First-principles data

| Compound | Case | Functional | Remark | Result |
|---|---|---|---|---|
| substitutional N on an O site with added F near the amorphous SiO2/amorphous InGaZnO4 interface | 6.5 Å into the amorphous InGaZnO4 from interface 1 | HSE06 | one site in one model; includes a wider rearrangement of the stack; its depth differs with its charge; not checked against measurements | E_bind of F (isolated-atom reference, positive = stable against loss of the atom), same charge +1 with and without the atom 3.93 eV; E_bind of F (isolated-atom reference, positive = stable against loss of the atom), same charge 0 with and without the atom 3.26 eV |
| N dangling bond + F, backed by two Si, near the interface of Si3N4 on polar Al0.25Ga0.75N faces | 3.3 Å into the amorphous Si3N4 from interface 1, the metal face, (0001), of Al0.25Ga0.75N against Si3N4 | HSE06 | one site in one model; the defect moves or rebonds away from this site; the site was built around H, so may be tight; a lower structure may be missing; the passivant doesn't stay bonded at the defect; not checked against measurements | E_bind of F (isolated-atom reference, positive = stable against loss of the atom), same charge -1 with and without the atom 1.88 eV; binding energy relative to an isolated F atom with the Fermi level at midgap of Al0.25Ga0.75N (positive = bound) 1.88 eV; energy gain on capture of a neutral F atom from vacuum (Fermi level at the Al0.25Ga0.75N conduction-band minimum, positive if exothermic) 3.68 eV |
| near-interface O vacancy with incorporated F in the Si4O5N2/Si(001) stack | 0.6 Å into the amorphous Si4O5N2 from interface 1 | r2SCAN | one site in one model; not checked against measurements | E_bind of F (isolated-atom reference, positive = stable against loss of the atom), same charge +1 with and without the atom 6.89 eV; E_bind of F (isolated-atom reference, positive = stable against loss of the atom), same charge 0 with and without the atom 5.89 eV; E_bind of F (isolated-atom reference, positive = stable against loss of the atom), same charge -1 with and without the atom 6.86 eV; energy gained on binding a free fluorine atom when the Fermi level lies at the valence band maximum of silicon 6.07 eV; binding energy Eb with respect to a free F atom (EF at Si mid-gap, Eb > 0 if bound) 5.94 eV; energy gained on binding a free fluorine atom when the Fermi level lies at the conduction band minimum of silicon 6.32 eV |
| N vacancy with added F near the Al2O3/GaN(0001) interface | 1.5 Å into the GaN from interface 1, the Ga face, (0001), of GaN against Al2O3 | HISS | one site in one model; the defect moves or rebonds away from this site; includes a wider rearrangement of the stack; a lower state of another sort isn't counted; not checked against measurements | E_bind(F) (relative to the isolated atom, εF at the VBM of GaN, positive if exothermic) 2.18 eV |
| substitutional C on an O site with added F near the amorphous HfO2/amorphous InGaZnO4 interface | 0.9 Å into the amorphous InGaZnO4 from interface 1 | r2SCAN | one site in one model; not checked against measurements | E_bind of F (isolated-atom reference, positive = stable against loss of the atom), same charge -1 with and without the atom 4.55 eV |